First-principles data

| Compound | Symmetry | Case | Method | Result |
|---|---|---|---|---|
| Mg₂SrCs₂S₄ | C2/m | -1.6% (001) biaxial strain | PBEsol+D3(BJ) | energy relative to the unstrained cell 3.187 meV/atom; mean in-plane stress, positive in tension -1.195 GPa |
| GaCuRhTi | F4̄3m | -1.2% (111) biaxial strain | PET-OMat-S (machine-learned potential) | energy relative to the unstrained cell 3.334 meV/atom; mean in-plane stress, positive in tension -3.203 GPa |
| Sr2ZnTe2F2 | P-4m2 | +3.6% biaxial strain in the (100) plane, other dimensions held | r2SCAN | energy relative to the unstrained cell 21.20 meV/atom; mean in-plane stress, positive in tension 3.625 GPa |
| ordered Mg₀.₅Cd₀.₂₅Zn₀.₂₅Te | Pmm2 | +1.12% shear deformation between [010] and [100] | LDA | energy relative to the unstrained cell 0.287 meV/atom; shear stress 0.120 GPa |
| ZnGeN2 | I-42d | +0.5% biaxial strain in the (001) plane | PET-OMat-S+D3(BJ) (machine-learned potential) | energy relative to the unstrained cell 0.386 meV/atom; mean in-plane stress, positive in tension 1.057 GPa |
| LuLa₃O₆ | P3m1 | +3.6% [0001] uniaxial strain, lateral dimensions fixed | PET-OMat-S (machine-learned potential) | energy relative to the unstrained cell 7.832 meV/atom; uniaxial stress, positive in tension 4.374 GPa |
| GaCdInF₆ | P312 | +3.6% (0001) biaxial strain | PBEsol | energy relative to the unstrained cell 12.16 meV/atom; mean in-plane stress, positive in tension 3.277 GPa |
| Zn₄Cu₆VTa | I4/mmm | +1.2% shear deformation between [110] and [001] | PET-OMAD-S (machine-learned potential) | energy relative to the unstrained cell 0.575 meV/atom; shear stress 1.193 GPa |